With B2GP-PLYP-D3(BJ)//ωB97X-D3(BJ), we obtain for the gas-phase DEA channel Co(CO)$_2$(NO)(py) + e⁻ → Co(CO)$_2$(NO)⁻ + py (py: pyridine) (remark: not checked against measurements) a thermochemical threshold energy at 0 K of -0.45 eV.
Calculations on the gas-phase ion-pair formation e⁻ + Mo(PhEt) → Mo⁻ + PhEt⁺ + e⁻ (PhEt: ethylbenzene) with CCSD(T)//ωB97X-D3(BJ) (remark: not checked against measurements; some of this molecule's thresholds have a large triples correction) yield a thermochemical threshold energy at 0 K of 9.43 eV.
Calculations on the gas-phase dissociative electron attachment e⁻ + RhCp(vtms) → RhCp⁻ + SiMe3(vinyl) (vtms: vinyltrimethylsilane) with ωB97M-V//ωB97X-D3(BJ) (remark: not checked against measurements) yield a thermochemical threshold energy at 0 K of 1.60 eV.
Calculations on the gas-phase dissociative electron attachment e⁻ + La(OH)(OiPr)2 → La(OH)(OiPr)⁻ + OiPr with ωB97M-V//ωB97X-D3(BJ) (remark: not checked against measurements) yield a thermochemical threshold energy at 0 K of 4.14 eV.
Calculations on the gas-phase dissociative ionization e⁻ + Zr(MeCp)(OMe) → Zr(MeCp)⁺ + OCH3 + 2 e⁻ with CCSD(T)//ωB97X-D3(BJ) (remark: not checked against measurements) yield a thermochemical threshold energy at 0 K of 10.72 eV.
Calculations on the gas-phase dissociative electron attachment e⁻ + Co(EtCp)(OH) → Co(EtCp) + OH⁻ with r2SCAN-D4//ωB97X-D3(BJ) (remark: not checked against measurements) yield a thermochemical threshold energy at 0 K of 2.67 eV.
With ωB97M-V//ωB97X-D3(BJ), we obtain for the gas-phase dissociative ionization e⁻ + SbH2(NEt2) → SbH(NEt2)⁺ + H + 2 e⁻ (remark: not checked against measurements) a thermochemical threshold energy at 0 K of 9.23 eV.
With PBE0-D3(BJ)//ωB97X-D3(BJ), we obtain for the gas-phase ion-pair formation e⁻ + Ge(Me-amd)2 → Ge(Me-amd)⁺ + Me-amd⁻ + e⁻ (Me-amd: N,N'-dimethylacetamidinato) (remark: not checked against measurements) a thermochemical threshold energy at 0 K of 7.11 eV.